SrCaS6 (space group P-4) by HSE -> calculated E_gap 2.63 eV
CsCl-type CoSi (space group Pm-3m, no. 221), -0.5% uniaxial strain parallel to [001] by HSE12s -> calculated E_gap 0.00 eV
La2Y2Ge2O (space group I4/mmm, no. 139), lattice parameters set to La2Y2Sn2O values by HISS -> calculated E_gap 0.00 eV
Al3P2As (space group Imm2, no. 44), +1% equibiaxial strain in (100) by B1WC -> calculated E_gap 2.12 eV
MgB2GeN4 (space group I-42m, no. 121), -1.2% uniaxial strain parallel to [100] by HSE -> calculated E_gap 4.38 eV
CaBi2O4 (space group R-3m, no. 166) by HSE -> calculated E_gap 3.20 eV
Ge4SnTe5 (space group R-3m) by HSE -> calculated E_gap 0.32 eV
BaMgAs2 (space group P-6m2, no. 187) by vdW-DF3-opt1 -> calculated E_gap 0.00 eV